DFT results

HfTiNi2Ge4 (P4mm) by HSEsol -> density of states N(E) averaged over approximately E_F ± 0.4 eV 0.479 states/eV per atom
Nb₇Ir₆ (R3̄m, #166), neutral Ir vacancy defect (Vac_Ir), periodic cell with 52 atoms by PBEsol -> density of states N(E) averaged over approximately E_F ± 0.4 eV 0.860 states/eV per atom
NbW4CN4 (P3m1) by PBEsol -> density of states N(E) averaged over approximately E_F ± 0.4 eV 0.377 states/eV per atom
TaNb₂MoCo₁₂ (I4mm, #107) by r²SCAN+rVV10 -> density of states N(E) averaged over approximately E_F ± 0.4 eV 0.789 states/eV per atom
Ti₃Se₄ (P6₃/m, #176), Ti-site Hf (Hf_Ti), 1 in every 12 substituted by r2SCAN (remark: doubtful: the average over energy may be far from the value at the Fermi level itself, and can even change the other way) -> density of states N(E) averaged over approximately E_F ± 0.4 eV 0.588 states/eV per atom
NbRh (Pmma, #51), Rh-site Cd (Cd_Rh) (site 2 of 2), 16.7% Cd doping by HSE06 -> density of states N(E) averaged over approximately E_F ± 0.4 eV 0.489 states/eV per atom
Re₃SnS₄Te₄ (R3m, #160), S-site P (P_S) (next to 3 Re), 1 in every 16 substituted by rev-vdW-DF2 -> density of states N(E) averaged over approximately E_F ± 0.4 eV 0.428 states/eV per atom
TiNbMoGa (P4mm, #99), Ga-site Pb (Pb_Ga), 1 in every 8 substituted by rev-vdW-DF2 -> density of states N(E) averaged over approximately E_F ± 0.4 eV 0.544 states/eV per atom